First-principles data

gas-phase oxidative addition Mo(CH2CHCH2)Cp(CO) + SiH2Cl2 → MoH(CH2CHCH2)(SiHCl2)Cp(CO) | r2SCAN-D4//ωB97X-D3(BJ) (remark: the same calculation in ωB97M-V missed its lab check on transition metals' reaction enthalpies) | ΔHr(T = 298 K): -154.5 kJ mol⁻¹
abstraction reaction RhH(CO)₄ + H → Rh(CO)₄ + H₂ in the gas phase | r2SCAN-D4//ωB97X-D3(BJ) (remark: the same calculation in ωB97M-V missed its lab check on transition metals' reaction enthalpies) | ΔHr(T = 298 K): -150.2 kJ mol⁻¹